Calculated properties

HSE06 predicts that an Au3Rh2Zn4(10-10) slab (space group P-3m1) (t_film = 11.1 Å) (remark: doubtful: it includes the strain energy of another functional's geometry) has a γ_surf of 1.5 J/m^2.

SG4 gives the (110) surface of ZrRuIrAl (space group F-43m) (4.4 Å film) a γ_surf of 2.3 J/m^2.

PBEsol predicts that a HgLi2Se4Si(100) slab (space group I-42m) (t_film = 5.7 Å) has a γ_surf of 0.5 J/m^2.

PBEsol gives the (110) surface of Sc5PdNi4 (space group P4/mmm) (6.7 Å film) a γ_surf of 1.5 J/m^2.

sX-LDA predicts that the (100) surface of RbKMgH4 (space group I4mm) (4.1 Å film) (remark: doubtful: it includes the strain energy of another functional's geometry) has a γ_surf of 0.4 J/m^2.

HSE06 gives a Ca2CuNi3Si2(11-20) slab (space group P3m1) (t_film = 9.9 Å) (remark: doubtful: it includes the strain energy of another functional's geometry) a γ_surf of 1.4 J/m^2.

r²SCAN+rVV10 predicts that an ordered Mg0.5Zn0.5O(100) slab (space group P4/nmm) (t_film = 6.0 Å) has a γ_surf of 2.2 J/m^2.

HSE06 gives the (11-20) surface of ScInS2 (space group R-3m) (3.7 Å film) a γ_surf of 0.4 J/m^2.

vdW-DF-C09 predicts that an Al5Cu4Rh(110) slab (space group P4/m) (t_film = 13.9 Å) (remark: doubtful: it includes the strain energy of another functional's geometry) has a γ_surf of 2.0 J/m^2.

SevenNet-0+D3(BJ) (machine-learned potential) predicts that an O6ScTaTi(100) slab (space group P42nm) (t_film = 4.7 Å) has a γ_surf of 1.1 J/m^2.

HSE06 predicts that an InPd2Sr(11-20) slab (space group P63/mmc) (t_film = 9.2 Å) (remark: doubtful: it includes the strain energy of another functional's geometry) has a γ_surf of 0.9 J/m^2.

PBEsol predicts that an ordered LaTe0.75S0.25(11-20) slab (space group R-3m) (t_film = 10.9 Å) has a γ_surf of 0.9 J/m^2.

r2SCAN gives a hexagonal Cl3CsV(10-10) slab (space group P63/mmc) (t_film = 12.4 Å) (remark: not the ground state) a γ_surf of 0.1 J/m^2.

r2SCAN predicts that a Br4F2Rb2V(100) slab (space group I4/mmm) (t_film = 11.2 Å) has a γ_surf of 0.1 J/m^2.

HSE06 predicts that the (010) surface of SrCF (space group C2/m) (6.1 Å film) has a γ_surf of 0.7 J/m^2.

HSE06 gives a GaHRbSb(11-20) slab (space group P3m1) (t_film = 6.5 Å) a γ_surf of 0.4 J/m^2.

PET-MAD-S 1.6 (machine-learned potential) predicts that a HgSSe2Zn2(010) slab (space group Cm) (t_film = 8.0 Å) has a γ_surf of 0.3 J/m^2.

PBEsol gives an AsCdSbSn(11-20) slab (space group R3m) (t_film = 6.7 Å) a γ_surf of 0.5 J/m^2.

LDA gives an AlCo2Cu2(001) slab (space group I4/mmm) (t_film = 14.2 Å) (remark: doubtful: it includes the strain energy of another functional's geometry) a γ_surf of 2.5 J/m^2.

r2SCAN gives a Cs2HPbSb(010) slab (space group P21/m) (t_film = 7.0 Å) a γ_surf of 0.3 J/m^2.

r2SCAN predicts that the (010) surface of MgCdZn3Te5 (space group Imm2) (8.8 Å film) has a γ_surf of 0.3 J/m^2.

r²SCAN+rVV10 gives a L10 RhV(110) slab (t_film = 3.8 Å) a γ_surf of 3.0 J/m^2.

CHGNet 0.3.0 (machine-learned potential) gives a Ge3Ni2O8(110) slab (space group C2/m) (t_film = 4.9 Å) a γ_surf of 0.9 J/m^2.

PBEsol predicts that a CInTiV(11-20) slab (space group P63mc) (t_film = 7.6 Å) has a γ_surf of 2.4 J/m^2.